First-principles data

crystal & space group & case & functional & remark & result \\
\hline
orthorhombic ordered CaCuAs$_{0.5}$Sb$_{0.5}$ & Amm2 & - & DFT (PBEsol) & - & density of states within about 0.4 eV of the Fermi level 0.250 states/eV per atom \\
orthorhombic Mo1 Se4 Zr1 & Pmmn & in the unit cell of ZrMoS$_4$ & DFT (PBEsol) & - & density of states within about 0.4 eV of the Fermi level 0.596 states/eV per atom \\
trigonal ordered HgSi$_{0.25}$Ge$_{0.75}$Te & P3m1 & ε$_{biax}$ = -0.75% in the (0001) plane & r2SCAN meta-GGA & - & density of states within about 0.4 eV of the Fermi level 0.177 states/eV per atom; energy relative to the unstrained cell 0.531 meV/atom; mean in-plane stress, positive in tension -0.259 GPa \\
tetragonal As1 Hf4 P1 Si2 Te4 & I$\bar{4}$2m & - & rev-vdW-DF2 & - & density of states within about 0.4 eV of the Fermi level 0.243 states/eV per atom \\
CaLa3Pd2Zn4 & C2 & - & SG4 & - & density of states within about 0.4 eV of the Fermi level 0.653 states/eV per atom; energy of mixing from Ca2PdZn2 and La2PdZn2 in the Immm structure 6.727 meV/atom \\
monoclinic P1 Se2 Y3 & C2/m & - & AM05 & - & density of states within about 0.4 eV of the Fermi level 0.419 states/eV per atom \\
trigonal In2 S1 & P$\bar{3}$m1 & - & HSE06 hybrid DFT & doubtful & density of states within about 0.4 eV of the Fermi level 0.269 states/eV per atom \\
Ca3Hf2ZrSb6 & Cm & - & r2SCAN meta-GGA & - & density of states within about 0.4 eV of the Fermi level 0.261 states/eV per atom; highest zone-centre vibration of the computed cell 194.2 cm⁻¹; energy of mixing from CaZrSb2 and CaHfSb2 in the R3m structure 0.120 meV/atom \\
monoclinic Nb$_6$C$_5$ & C2/m & - & WC & - & density of states within about 0.4 eV of the Fermi level 0.359 states/eV per atom \\
In4B2As3Sb3 & P3m1 & - & rev-vdW-DF2 & - & density of states within about 0.4 eV of the Fermi level 0.198 states/eV per atom \\
trigonal Mo3 S7 Sn1 Te1 & P3m1 & - & DFT-LDA & - & density of states within about 0.4 eV of the Fermi level 0.108 states/eV per atom \\
monoclinic F5 W1 & C2/c & ε$_{biax}$ = -1.2% in the (001) plane & r2SCAN+rVV10 & - & density of states within about 0.4 eV of the Fermi level 0.549 states/eV per atom; energy relative to the unstrained cell 0.553 meV/atom; mean in-plane stress, positive in tension -0.615 GPa \\